Calculated properties

r2SCAN gives Ag incorporated on the Si sublattice in zinc-blende Si₀.₅Ge₀.₅ (ordered-alloy cell, N↑ − N↓ equivalent to 2 μB with defect charge +1 and 1 μB with defect charge 0) (remark: the spin is unsure; this method missed its lab check) a charge-state transition level (+1/0) referenced to the VBM of 0.05 eV and a charge-state transition level (+1/0) under the CBM of 0.72 eV.

G₀W₀@r2SCAN + r2SCAN relaxation energies gives interstitial Ag in cubic lanthanum oxide (Ia-3) (remark: a lower state may be missing; less sure for a partly filled d or f shell; r2SCAN misplaces the host's 4f levels; the carriers may be the host's own; the host's gap may be too narrow; not converged with the cell's size; not checked against measurements) a charge-state transition level (+3/+2) referenced to the VBM of 0.58 eV, a charge-state transition level (+2/+1) referenced to the VBM of 0.61 eV and a charge-state transition level (+1/−1) referenced to the VBM of 4.20 eV.